formula & symmetry & functional & result \\
\hline
Y3Mg3CuAuGa & P-6 & r²SCAN & Au quadrupolar coupling magnitude 322 MHz; highest Au NQR frequency 161 MHz \\
Cr2Pt9Au & P4/mmm & r²SCAN & Au quadrupolar coupling magnitude 60.3 MHz; highest Au NQR frequency 30.1 MHz \\
tetragonal AuCu$_{3}$Sb$_{4}$Sr$_{2}$ & P$\bar{4}$m2 & r²SCAN & Au quadrupolar coupling magnitude 58.9 MHz; highest Au NQR frequency 29.5 MHz \\
trigonal BaF$_{6}$Hg$_{2}$ & P$\bar{3}$1m & r²SCAN & Hg quadrupolar coupling magnitude 73.0 MHz; highest Hg NQR frequency 36.5 MHz \\
tetragonal Ca$_{2}$Ge$_{4}$Pt$_{3}$Ta & P$\bar{4}$m2 & r²SCAN & Ta quadrupolar coupling magnitude 282 MHz; highest Ta NQR frequency 60.4 MHz \\
tetragonal Cs$_{2}$HgSiTe$_{4}$ & I$\bar{4}$2m & r2SCAN+rVV10 & Hg quadrupolar coupling magnitude 94.3 MHz; highest Hg NQR frequency 47.1 MHz \\
tetragonal CuF$_{4}$Hg & I4/mcm & r2SCAN+U & Hg quadrupolar coupling magnitude 35.9 MHz; highest Hg NQR frequency 18.0 MHz \\
tetragonal IrPtTi$_{2}$ & P4/mmm & r²SCAN & Ir quadrupolar coupling magnitude 87.7 MHz; highest Ir NQR frequency 43.8 MHz; electric field gradient (EFG) V$_{zz}$ at platinum nuclei 3.68 ×10²¹ V/m²; η$_{Q}$(Pt) 0.00 \\
tetragonal AuCsS$_{2}$ & P4/mbm & r2SCAN+rVV10 & Au quadrupolar coupling magnitude 284 MHz; highest Au NQR frequency 150 MHz \\
orthorhombic BrCl$_{3}$HgRb$_{2}$ & Immm & r2SCAN+rVV10 & Hg quadrupolar coupling magnitude 82.2 MHz; highest Hg NQR frequency 41.3 MHz \\
triclinic Cl$_{8}$H$_{2}$KOs & P$\bar{1}$ & r2SCAN+rVV10 & Os quadrupolar coupling magnitude 130 MHz; highest Os NQR frequency 73.6 MHz \\
orthorhombic AuLaSi$_{2}$ & Cmcm & r²SCAN & Au quadrupolar coupling magnitude 134 MHz; highest Au NQR frequency 69.3 MHz \\